DFT results

Within GGA-PBEsol, the (10-11) Co₇Ti₆ surface in R-3m (film thickness 12.1 Å) is found to have a γ_surf of 2.82 J/m².
Within r²SCAN, In4GaBAs6 in Pm is found to have a computed Eg of 0.00 eV.
The (10-10) surface of AuBi2Sb in R-3m (5.0 Å film) was studied in EV93, where its workfunction equals 3.27 eV.
Ca substituting for K in Rb2KNbO4 in I-42m (1 in 4) was studied in r2SCAN+rVV10 (remark: doubtful), where its total spin moment per cell equals 0.185 μB and its highest spin moment of any atom equals 0.021 μB.